First-principles data

formula  space group  method  result  measured
AcMgPuO6  P312, No. 149  DFT-HSE06  calculated electronic band gap 2.94 eV  -
NaClO4·H2O  C2/c, No. 15  DFT-r2SCAN  E(VB) − E(VB−1) 0.00 eV  -
Hf2ZrRu3  P-3m1, No. 164  DFT-r2SCAN  Hf 5d projected DOS at the Fermi level (states/eV per Hf atom) 0.14; Zr 4d projected DOS at the Fermi level (states/eV per Zr atom) 0.18; Ru 4d projected DOS at the Fermi level (states/eV per Ru atom) 0.12  -
Sc6GaSb2  P-62m, No. 189  DFT-r2SCAN  ρ × λ (worst axis) 61.7 ×10⁻¹⁶ Ω m²; transport spin polarisation -18 %  -
MnC5O5I  Cmcm  DFT-HSE06  calculated electronic band gap 3.73 eV  -
NH4OCN  P4/nmm  r2SCAN+rVV10  E(VB) − E(VB−1) 0.00 eV  -
YAg2BiSe4  P2/m, No. 10  DFT-r2SCAN  average Bader volume of Ag 20.0 Å3; average Bader volume of Y 15.4 Å3; average Bader volume of Bi 23.3 Å3; average Bader volume of Se 29.4 Å3  -
Zr5SnGe2  I4/mcm  DFT-r2SCAN  electronic density of states N(E_F) with SO coupling 0.88 per eV per atom  -
Mg17Zn11Si  Cm, No. 8  DFT-r2SCAN  NN Zn–Si separation 2.55 Å; nearest-neighbour Zn–Zn distance 2.58 Å; NN Mg–Zn separation 2.77 Å; NN Mg–Si separation 2.79 Å; nearest-neighbour Mg–Mg distance 2.94 Å  -
Ce3Ga  Pm-3m, No. 221  DFT-r2SCAN  Ce atomic magnetic moment μ(Ce) 1.12 Bohr magnetons; Ga atomic magnetic moment μ(Ga) -0.11 Bohr magnetons  -
TiTaRh6  P4/mmm  DFT-r2SCAN  unscreened intraband plasma energy 5.87 eV; ħω of the lowest plasmon 9.83 eV; solar absorptivity of the opaque material 36 %; daylight transmittance of a 10 nm film 10 %; width of the hyperbolic frequency range 0.00 eV; mean interband ε″ (800–2500 nm) 36  -
V5NiPt4  P4/mmm, No. 123  DFT-r2SCAN  NN V–Ni separation 2.56 Å; nearest-neighbour Pt–Pt distance 2.69 Å; nearest-neighbour V–V distance 2.69 Å  -
V6Ga2Al  P-1  DFT-r2SCAN  stiffness matrix element C11 285 GPa; stiffness matrix element C12 110 GPa; stiffness matrix element C13 105 GPa; stiffness matrix element C22 267 GPa; stiffness matrix element C23 121 GPa; stiffness matrix element C33 302 GPa  -
Gd5Y11O24  P1, No. 1  DFT-r2SCAN  stiffness matrix element C11 239 GPa; stiffness matrix element C12 99.5 GPa; stiffness matrix element C13 99.5 GPa; stiffness matrix element C22 236 GPa; stiffness matrix element C23 104 GPa; stiffness matrix element C33 236 GPa  -
Ba2Ag2S3  C2/m  r2SCAN+rVV10  E(VB) − E(VB−1) 0.05 eV  -
SrLa2YIr  P4/mmm, No. 123  DFT-r2SCAN  E_form -0.36 eV/atom  -
Nd2Zn5Sn  Cmcm, No. 63  DFT-r2SCAN  reflection dip wavelength λ_dip 580 nm; reflectance at the dip 48 %  -
Y4AuAsTe2  P2/m, No. 10  r2SCAN+rVV10  shear modulus μ 31.9 GPa; Young modulus 83.0 GPa; Poisson ratio (ν) 0.30; ρ_calc 6.76 g/cm3; bulk modulus B 69.3 GPa; universal anisotropy factor A_U 1.7  -
Cu3(SeO3)2I2  C2/m, No. 12  r2SCAN+U+rVV10  ΔE_hull 38 meV atom⁻¹; ρ_calc 4.81 g/cm3; ΔE_f with SOC -0.691 eV/atom  -
Fr2K5O2Br3  I4/mmm, No. 139  r2SCAN+rVV10 shifted to the HSE06 gap  RI (long-wavelength limit) 1.70; electronic dielectric constant 2.91; real refractive index (589 nm) 1.79; Δn (long-wavelength limit) 0.099; optical anisotropy Δn (589 nm) 0.189; direct-transition absorption onset at α = 1 × 10⁴ cm⁻¹ 2.22 eV  -
Cs2PaS3  Cmcm, No. 63  r2SCAN+rVV10  ΔE_hull 62 meV atom⁻¹; cohesive energy 4.63 eV/atom; ρ_calc 4.44 g/cm3; ΔE_f with SOC -1.687 eV/atom  -
Sr3Ca2(PO4)3F  P1, No. 1  r2SCAN with spin–orbit coupling  valence-band spin splitting 3 meV; conduction-band spin splitting 0.00 meV  -
Li13P4N10Br3  Fm-3m, No. 225  r2SCAN shifted to the HSE06 gap  direct-transition absorption onset at α = 10 × 10⁴ cm⁻¹ 6.75 eV; direct absorption coefficient at 589 nm 0.00 per μm; ideal solar cell efficiency for a 0.5 μm thick absorber with direct absorption only 0.0 %  -
Sc2Ir3Si5  Ibam, No. 72  DFT-r2SCAN  NN Ir–Si separation 2.28 Å; NN Sc–Si separation 2.88 Å  -
Mg12In3Bi  P4/mmm, No. 123  DFT-r2SCAN  per-atom electron population of the occupied In(5s) states 1.7; occupied In 5s band center relative to the Fermi level -5.62 eV; per-atom electron population of the occupied In(5p) states 3.6; occupied In 5p band center relative to the Fermi level -2.49 eV; per-atom electron population of the occupied Bi(6s) states 1.9; occupied Bi 6s band center relative to the Fermi level -11.50 eV  -
Pa2U2Se7  Imm2, No. 44  DFT-r2SCAN  per-atom electron population of the occupied Pa(6d) states 2.4; per-atom electron population of the occupied Pa(5f) states 1.8; occupied Pa 5f band center relative to the Fermi level -1.39 eV; per-atom electron population of the occupied U(6d) states 2.2; per-atom electron population of the occupied U(5f) states 3.1; occupied U 5f band center relative to the Fermi level -0.57 eV  -
CsCdVCl6  C2, No. 5  r2SCAN+U+rVV10  a-axis electron effective mass 7.3 m₀  -
SrCu2Ge2  I4/mmm  DFT-r2SCAN  ρ × λ (worst axis) 14.7 ×10⁻¹⁶ Ω m²  -
chalcostibite CuSbS2  Pnma, No. 62  r2SCAN+rVV10  ratio of bulk to shear moduli (K/G) 1.80; longitudinal speed of sound 4.38 km/s; shear-wave speed c_s 2.47 km/s; average acoustic velocity 2.75 km/s; T_Debye 299 K; glass limit of κ_lat 0.69 W/(m K)  longitudinal speed of sound = 3.13 km/s (single crystal, ultrasound)
CuScOS  P4/nmm, No. 129  DFT-HSE06  calculated electronic band gap 2.66 eV  -
KMnW2O8  C2/m, No. 12  DFT-HSE06  calculated minimum direct band gap 3.46 eV; bandgap calculated with spin–orbit coupling (SOC) 3.45 eV  -
SrNb2S4  Pbcm, No. 57  DFT-r2SCAN  shear modulus μ 44.7 GPa; Young modulus 114 GPa; Poisson ratio (ν) 0.27; ρ_calc 4.50 g/cm3; bulk modulus B 83.0 GPa; universal anisotropy factor A_U 0.59  -